First-principles data

Crystal	Case	Method	Remark	ΔE<sub>seg</sub> from a substitutional site in bulk NiSi<sub>2</sub> (negative = attractive) [eV]
Sb replacing Si at the Σ11 (113)[1-10] STGB in fluorite-structure NiSi<sub>2</sub>	substituting for Si 1.3 Å from the boundary plane, one solute atom per 0.72 nm²	r²SCAN	not checked against measurements	-0.96